Simulation summary

Compound	Symmetry	System	Theory	Remark	IP [eV]
V$_2$ZrCaO$_8$ (100)	I$\bar{4}$m2	thickness t = 10.5 Å	r²SCAN	-	7.7
HfSnPtSe6	-	neutral Se-on-Pt antisite in a sheet, 36-atom cell	rev-vdW-DF2	-	6.0
Bi2S2Te	R3m	sheet, 2 layers	HSE06+D3	doubtful	6.7
CuScSSe (100)	C2/m	thickness t = 6.2 Å	HISS	-	5.5
AgSbS$_2$ (100)	Pnma	thickness t = 15.4 Å	HSE06	-	6.1
ordered GaP$_{0.8}$Sb$_{0.2}$ (010)	Cm	thickness t = 7.9 Å	HSE06	-	5.6
RhAsTe	P21/c	(010) surface, 12.3 Å film	r²SCAN	-	4.9
SrTe3	P-421m	(100) surface, 11.6 Å film	HISS	-	5.7
Bi$_6$Ca$_8$Sr (0001)	R$\bar{3}$	thickness t = 14.5 Å	r²SCAN	-	3.5
Ni2Ge3O8	C2/m	(110) surface, 4.9 Å film	PBEsol	-	6.0
ordered Hg$_{0.2}$Zn$_{0.8}$Te (11$\bar{2}$0)	R3m	thickness t = 8.7 Å	PBEsol	-	5.1
Th2N2S	P-3m1	(11-20) surface, 8.0 Å film	r²SCAN	-	3.8
AgHS	Aem2	sheet, 4 layers	rVV10	-	5.4
Zr$_3$N$_4$ (11$\bar{2}$0)	R$\bar{3}$m	thickness t = 6.8 Å	HISS	-	4.5
ordered Hf$_{0.25}$Zr$_{0.25}$Ti$_{0.5}$S$_2$	C2/m	sheet, layer count 1	rVV10	-	6.3
CdO	I4/m	(101) surface, 10.4 Å film	PBEsol+D3(BJ)	-	5.7
AgBSe$_2$	-	Ga on the B site in a sheet, 1-in-8 replacement	HSE06	doubtful	6.1
VMgN$_2$ (11$\bar{2}$0)	R$\bar{3}$m	thickness t = 4.3 Å	r2SCAN+D3(BJ)-ATM	-	3.8
GaAlAsSb	Pmm2	(010) surface, 10.5 Å film	WC	-	4.6
GaBAs$_2$ (11$\bar{2}$0)	P3m1	thickness t = 3.7 Å	PBEsol	-	5.4
SiGe$_2$N$_4$ (010)	P2$_1$/m	thickness t = 6.0 Å	r²SCAN	-	6.4
TaNaOCl$_4$	-	neutral Ta-site vacancy in a sheet, 28-site supercell	LDA	-	7.6
Hg$_2$CuBS$_4$ (100)	I$\bar{4}$	thickness t = 13.6 Å	r2SCAN+rVV10	-	5.8
PtNaCsAs$_2$ (100)	Cmcm	thickness t = 6.8 Å	r2SCAN+D3(BJ)	-	1.5